The reaction O-H* + Mo(NtBu)2(NMe2)2 → O-Mo(NtBu)(NHtBu)(NMe2)2* (Mo(NtBu)2(NMe2)2 = bis(tert-butylimido)bis(dimethylamido)molybdenum) on amorphous HfO₂ surface with an OH density of 6.7 nm⁻² (lateral cell area 2.39 nm², under 10 Pa of gas) was studied in transition-state theory on rev-vdW-DF2//r2SCAN+rVV10 (remark: this method missed its lab check on sticking probabilities; one patch of a glass that a learned potential made; with estimated vibrations), where its log10 of the forward rate constant from the adsorbed state (s⁻¹) at 250 °C equals 11.7.